First-principles data

EtSH adsorbed on bare tetragonal SrTiO3(001), SrO-ended, adsorbed as the whole molecule, 0.83 per square nanometre by r2SCAN+rVV10 (remark: the real surface's reconstruction is left out; at best metastable, as a reacted form is lower in r2SCAN+rVV10) → minimum S-Sr distance between adsorbate S and surface Sr 3.18 Å